Simulation summary

Within HSE06, CrAuO$_2$ (R$\bar{3}$m) is found to have a computed band gap of 2.25 eV.
Within HSE06, SnCaSr (Pnma) is found to have a computed band gap of 0.67 eV.
Within HSE06, 2H-LiTaSe2 (P63/mmc) is found to have a computed band gap of 1.03 eV.
Sn$_9$La$_2$Ca (P4/mmm) was studied in r2SCAN, where its computed band gap equals 0.00 eV.
Within HSE06, Li4GeTcO6 (C2) is found to have a computed band gap of 3.36 eV.
Within r2SCAN, CoHf$_3$Si$_3$ (C2/m) is found to have a computed band gap of 0.00 eV.
Within HSE06, RaMgC$_2$O$_6$ (R$\bar{3}$m) is found to have a computed band gap of 6.14 eV.
MoNpSr$_2$O$_6$ (P2$_1$/c) was studied in HSE06, where its computed band gap equals 1.49 eV.